Calculated properties

bare Ru(0001), C atom (bonded to H, N and 2 C; C-N 1.48 Å, C-C 1.52 to 1.53 Å) of intact adsorbed SiH3(NiPr2), coverage 0.99 per nm² by RPBE ΔSCF on r²SCAN+rVV10 geometries (remark: its lab check passed, but had no case like this; at best metastable, as a reacted form is lower) => C 1s core-level binding energy relative to EF (calibrated against one experimental peak) 285.38 eV
dried amorphous SiO2, with strained, exposed Si and 1.4 free OH per nm², C atom (in C7H5CoO2; bonded to O and Co) of reacted CoCp(CO)2 (inserted into a surface Si-O bond), coverage 0.69 per nm² by HSE06 ΔSCF on r²SCAN+rVV10 geometries (remark: its lab check passed, but had no case like this; one small patch, and a learned potential made the glass; the surface is metastable, as it has a lower form; other products may be lower; less sure, as electrons probably drifted into a level that the hole pulls down) => C 1s BE (vs. E_vac of the adsorbate-free surface, one-point calibration to experiment) 293.95 eV
Si(100)-(2×1) with the dangling bond of every dimer atom saturated by one Cl, C atom (in C3H6O2; bonded to 3 H and C) of reacted EtCOOH (inserted into a surface Si-Si bond), θ = 0.85 nm⁻² by r²SCAN ΔSCF on r²SCAN+rVV10 geometries (remark: other products may be lower) => C 1s BE (vs. E_vac of the adsorbate-free surface, one-point calibration to experiment) 290.23 eV
hydroxylated (0001) surface of α-Al2O3 with a bridging OH density of 15.3 nm⁻², C atom (in C10H14IrO4; bonded to H and 2 C; C-C 1.39 to 1.42 Å) of the adsorbed product of the step O-H* + Ir(acac)3 → O-Ir(acac)2* + Hacac, θ = 0.73 nm⁻² by r²SCAN ΔSCF on r²SCAN+rVV10 geometries (remark: its lab check passed, but had no case like this; the product may have lower forms) => C 1s BE (vs. E_vac of the adsorbate-free surface, one-point calibration to experiment) 287.99 eV
hydroxylated monoclinic HfO2(-111) surface (2.3 terminal OH/nm², 2.3 bridging OH/nm²), C atom (bonded to O, and to Hf of the surface) of intact adsorbed CO, θ = 0.76 nm⁻² by PBEsol ΔSCF on r²SCAN+rVV10 geometries (remark: its lab check passed, but had no case like this; less sure, as electrons probably drifted into a level that the hole pulls down) => C 1s BE (vs. E_vac of the adsorbate-free surface, one-point calibration to experiment) 293.38 eV